Simulation summary

hexagonal GaAl$_2$N$_3$ (space group P6$_3$mc, hexagonal), -0.5% biaxial strain parallel to (0001) by PBEsol -> cell volume per atom 11 A^3/atom
rhombohedral PbZn$_3$Se$_2$Te$_2$ (space group R3m, rhombohedral) by SCAN+rVV10 -> cell volume per atom 28 A^3/atom
Hf3Te (space group Pm-3n) by PBEsol -> cell volume per atom 21 A^3/atom
rhombohedral CaMnF$_6$ (space group R$\bar{3}$, rhombohedral), -1.5% uniaxial strain parallel to [0001] by SevenNet-l3i5 (machine-learned potential) -> minimum optical phonon frequency ω$_{min}$ at the Γ point (imaginary modes negative) 44.05 1/cm